Ac2SnZn [Fm-3m] by PBEsol => electronic density of states near the Fermi level (within about 0.2 eV) 0.874 states/eV per atom, mean Fermi velocity ⟨vF⟩ 3.774 10⁵ m/s
Al3NPSb [P3m1] by LAK => electronic density of states near the Fermi level (within about 0.2 eV) 0.179 states/eV per atom
NaS (sodium disulfide) [Pm-3m] by PBEsol => electronic density of states near the Fermi level (within about 0.2 eV) 0.859 states/eV per atom, mean Fermi velocity ⟨vF⟩ 5.186 10⁵ m/s, energy per atom referenced to the P63/mmc structure 353.2 meV atom⁻¹
C3GeSn4 [P3m1], (11-20) biaxial strain, ε = +1.5% by PBEsol => electronic density of states near the Fermi level (within about 0.2 eV) 0.272 states/eV per atom, E_strained − E_unstrained 4.557 meV atom⁻¹, average of the two in-plane principal stresses (tension taken as positive) 2.823 GPa
Au2InSb3 [P3m1] by PBE => electronic density of states near the Fermi level (within about 0.2 eV) 0.573 states/eV per atom
HfMnO6Sr2 [P4/mmm], -3% axial strain along [001] at fixed cross-section by PBE (remark: not the ground state; doubtful) => electronic density of states near the Fermi level (within about 0.2 eV) 0.150 states/eV per atom, spin polarization near the Fermi level 92.29 %, E_strained − E_unstrained 13.54 meV atom⁻¹
Co2CuNi [Imm2] by r²SCAN => electronic density of states near the Fermi level (within about 0.2 eV) 0.839 states/eV per atom, mean Fermi velocity ⟨vF⟩ 3.267 10⁵ m/s, spin polarization near the Fermi level -67.66 %, maximum site-projected spin moment 1.894 μB
N3Ta5W [Cm] by SCAN => electronic density of states near the Fermi level (within about 0.2 eV) 0.435 states/eV per atom